CaUZr22O24N16 in No. 6 by r2SCANh → formation energy -2.89 eV/atom
CaAl2Te4(0001) surface in No. 166 by r2SCAN+rVV10 → ionization potential 4.58 eV
skutterudite CoAs3 by HSE06 hybrid DFT → computed least direct gap 0.69 eV [expt.: band gap = 0.18 eV (skutterudite, polycrystal, hot-pressed, thermal gap from resistivity)]
VMnCo3Si(10-17) surface in No. 160 by r2SCAN meta-GGA → surface energy 2.41 J/m2